Calculations on Hf replacing Ga in indium gallium zinc oxide (R3m, rhombohedral) (ordered model, q = +1, n_def = 1×10²⁰ cm⁻³, without phonon-carrier scattering) with r²SCAN + T-matrix and Boltzmann transport (remark: this method missed its lab check on dopants that give free carriers; the real, disordered material conducts heat much less well) yield a mean phonon-defect scattering rate at 1.5 THz (mass perturbation only) of 1.8 ns⁻¹.